Simulation summary

1. 4H-SiC (P6₃mc, No. 186), Cl_{C}–P_{C} center, 4H polytype, charge -1, spin 1/2, on the hexagonal site of C and the quasi-cubic site of C, about C1 symmetry, nucleus: P with 4 Si at 2.10 to 2.15 Å, part of the defect, 4.85 Å from the atom with the most spin: HSE06 (remark: probably depends on the cell's size; the isotropic part lacks core polarization) isotropic ³¹P hyperfine coupling a -0.98 MHz, axial ³¹P hyperfine coupling b (A∥ = a + 2b) 0.13 MHz
2. InP, Mn_{In} defect, charge -1, spin 5/2, about Td symmetry, nucleus: P with 1 Mn at 2.48 Å and 3 In at 2.54 Å, 2.48 Å from the atom with the most spin, mean of 4 alike: r2SCAN on HSE06 geometries (remark: the isotropic part lacks core polarization) isotropic ³¹P hyperfine coupling a 9.02 MHz, axial ³¹P hyperfine coupling b (A∥ = a + 2b) 0.47 MHz